We ran r2SCAN+rVV10 on one gallium atom on free-standing monolayer 1H-MoTe2 with one molybdenum vacancy (most stable binding configuration) (remark: the spin state depends on the k-mesh) and found that its m_Hirshfeld(Ga) is 0.00 μ_B and its total magnetic moment is 1 μ_B.